monoclinic HfO2 (P21/c), B on Hf's site, net spin 1 μB at charge 0 and 0 μB at charge -1
functional: DD-r2SCAN
remark: it has rearranged away from the named sites; the host also self-traps holes; such values missed their lab check
vertical optical transition energy for hole ionization at q = 0: 2.84 eV